At the PBEsol level, Cs2Cd2SSe2 [C2/m] (+1% (100) biaxial strain) shows a volume of 32.9 Å³/atom.
At the LDA level, bismuth oxyselenide [I4/mmm] (+3% biaxial (100) strain at constant perpendicular cell length) shows a min. optical phonon freq. at Γ (imag. as negative) of -48.37 1/cm.
At the LDA level, BaLu2S4 [Fd-3m] shows a calculated energy gap of 2.06 eV.
At the PET-OMAD-S (machine-learned potential) level, Sc3GaAl3Ge2 [P-62m] shows a heat of formation of -0.60 eV/atom.
According to PBEsol, HfZrTi2Si4 [Pm] has a volume of 15.8 Å³/atom.
At the r2SCAN+SOC level, antiperovskite La3InO [Pm-3m] (at 1.5 GPa) shows a volume of 25.8 Å³/atom.
At the PET-OMat-S (machine-learned potential) level, Sc3AuGa2 [P4/mmm] shows an elastic stiffness constant C44 of 61.00 GPa and a Poisson's ratio (Hill) of 0.333.
At the PBEsol on HSE06 bands with spin–orbit coupling level, ordered Sn0.25Si0.25Ge0.5 [P-4m2] shows an electron mobility averaged over all directions at room temperature of 3219 cm²/Vs, an electron mobility in the ab plane at room temperature of 2923 cm²/Vs, a 300 K electron mobility along the crystallographic c-axis of 3812 cm²/Vs, a μ_p at room temperature (isotropic average) of 3188 cm²/Vs and an in-plane (ab) hole mobility at room temperature of 3412 cm²/Vs.
At the MACE-MPA-0 (machine-learned potential) level, TiNiSi [P-62m] shows a shear modulus (VRH average) of 77.95 GPa, a polycrystalline Young's modulus (Hill) of 202.1 GPa, an elastic stiffness constant C11 of 241.6 GPa, an elastic stiffness constant C12 of 101.3 GPa, an elastic stiffness constant C13 of 144.4 GPa and an elastic stiffness constant C33 of 230.6 GPa.
According to PBEsol, ScIrCoAl [F-43m] has an incompressibility of 185 GPa.
According to r²SCAN, RbBe2F5 [C2] (+2.25% [001]/[010] shear strain) has an average nearest-neighbor distance of 1.680 angstrom, a minimum first-shell distance around Be of 1.488 angstrom and a largest Be–ligand distance in the first coordination shell of 1.578 angstrom.
At the v2-sregTM level, CaRhSn [P4/nmm] shows a density of states N(E) averaged over approximately E_F ± 0.2 eV of 0.655 states/eV per atom.